DFT results

* Ti2N [P42/mnm], vacancy-assisted vanadium migration, replacing titanium, with a titanium-site vacancy as its partner: optB86b-vdW on r²SCAN geometries μ(V) at the transition state 0.45 μ_B